2×1-reconstructed Si(001) with all other surface sites terminated by Cl, reaction Si3H8(g) → Si3H7* + H* (dissociative adsorption) at the two atoms of one dimer (bare Si and bare Si), 2.36 nm² cell by transition-state theory on rev-vdW-DF2//r²SCAN+rVV10 (remark: r2SCAN+rVV10 missed its lab check on barriers) → log10 of the rate constant of crossing the barrier in s⁻¹ (from the adsorbed state, 800 °C) 10.9, log10 of the rate constant of crossing the barrier in s⁻¹ (from the adsorbed state, 1000 °C) 11.2
α-cristobalite SiO2(101) with 4.9 NH2 per nm², etch step (*O)SiF3 + HF(g) + HF(g) → *OH + HF(g) + SiF4(g) (HF breaking the last Si-O back bond, with a second HF as the proton's relay; once the site has reacted with 2 HF), 1.63 nm² cell by transition-state theory on rev-vdW-DF2//r²SCAN+rVV10 (remark: r2SCAN+rVV10 missed its lab check on barriers; a higher saddle may lie on the way; a lower path may exist; a proton is already shared or passed in the adsorbed state; other bonds change too; the surface is metastable, as it has a lower form) → log10 of the rate constant of crossing the barrier in s⁻¹ (from the adsorbed state, 25 °C) -16.4, log10 of the rate constant of crossing the barrier in s⁻¹ (from the adsorbed state, 250 °C) -3.7, log10 of the rate constant of crossing the barrier in s⁻¹ (from the adsorbed state, 600 °C) 3.1
otherwise uncovered (110) surface of InSb, reaction CH3* + H* → CH4(g) (recombinative desorption) at two top atoms that face each other across a trough (In-CH3 and Sb-H), 1.80 nm² cell by transition-state theory on ωB97M-V//r²SCAN+rVV10 (remark: r2SCAN+rVV10 missed its lab check on barriers) → log10 of the rate constant of crossing the barrier in s⁻¹ (300 °C) 1.6, log10 of the rate constant of crossing the barrier in s⁻¹ (400 °C) 3.1, log10 of the rate constant of crossing the barrier in s⁻¹ (500 °C) 4.3
β-Si3N4(0001) (Cl: 6.0 nm⁻², NH: 6.0 nm⁻²), etch step (*N)SiCl3 + HCl(g) + H2O(g) → *NH + H2O(g) + SiCl4(g) (HCl breaking the last Si-N back bond, with H2O as the proton's relay; once the site has reacted with 2 HCl), 1.50 nm² cell by transition-state theory on HSE06-D3(BJ)//r²SCAN+rVV10 (remark: r2SCAN+rVV10 missed its lab check on barriers; includes the strain of a crowded layer) → log10 of the rate constant of crossing the barrier in s⁻¹ (from the adsorbed state, 25 °C) -14.2, log10 of the rate constant of crossing the barrier in s⁻¹ (from the adsorbed state, 250 °C) -3.6, log10 of the rate constant of crossing the barrier in s⁻¹ (from the adsorbed state, 600 °C) 2.0
Si0.5Ge0.5(100)-(2×1), with one Cl on each dimer atom, etch step (*Si)SiCl3 → *SiCl + SiCl2(g) (SiCl2 leaving; once the site has reacted with 2 HCl), at the Si that starts bonded to Cl at 2.04, Cl at 2.04, Cl at 2.04 and Si at 2.38 Å, whose 2.04 Å bond breaks, whose 2.38 Å bond breaks, 1.22 nm² cell by transition-state theory on r²SCAN+rVV10 (remark: this method missed its lab check on barriers; includes the strain of a crowded layer; one random arrangement of the alloy) → log10 of the rate constant of crossing the barrier in s⁻¹ (25 °C) -15.1, log10 of the rate constant of crossing the barrier in s⁻¹ (250 °C) -2.9, log10 of the rate constant of crossing the barrier in s⁻¹ (600 °C) 3.5
monoclinic HfO2(001) ALD starting surface with 7.6 bridging hydroxyls (OH) per nm², reaction O-H* + AlCl3 → O-AlCl2* + HCl (first ligand exchange), 1.06 nm² cell by transition-state theory on r²SCAN+rVV10 (remark: this method missed its lab check on barriers) → log10 of the rate constant of crossing the barrier in s⁻¹ (from the adsorbed state, 100 °C) 1.3, log10 of the rate constant of crossing the barrier in s⁻¹ (from the adsorbed state, 200 °C) 3.7, log10 of the rate constant of crossing the barrier in s⁻¹ (from the adsorbed state, 300 °C) 5.2, log10 of the rate constant of crossing the barrier in s⁻¹ (from the adsorbed state, 400 °C) 6.3
otherwise unpassivated Ge(001)-(2×1), reaction Si2H5* → SiH(SiH3)* + H* (decomposition of an adsorbed fragment; the group's H moves to a surface Ge atom that is bonded to its site, and its Si atom bonds to a surface Ge atom that is bonded to its site) at neighbouring atoms of two dimers in one row (Ge-Si2H5 and Ge-H), 2.56 nm² cell by transition-state theory on rev-vdW-DF2//r²SCAN+rVV10 (remark: r2SCAN+rVV10 missed its lab check on barriers; a state with two lone dangling bonds may have a lower, spin-polarized form) → log10 of the rate constant of crossing the barrier in s⁻¹ (from the start of the path, 300 °C) 7.5, log10 of the rate constant of crossing the barrier in s⁻¹ (from the start of the path, 400 °C) 8.3, log10 of the rate constant of crossing the barrier in s⁻¹ (from the start of the path, 500 °C) 9.0